Simulation summary

crystal; system; functional; remark; energy change for the same dissociation on going from isolated reactants to the most stable product identified (whose bonding need not match the equation) [eV]
clean anatase TiO2 (101) slab; "etch step *TiF2 + HF(g) → *TiF2-F + H (on 1 O) (HF splitting its H-F bond; once the site has reacted with 2 HF), 1.16 nm² surface cell"; HSE06-D3(BJ)//r²SCAN+rVV10; "not checked against measurements; other bonds change too"; -1.14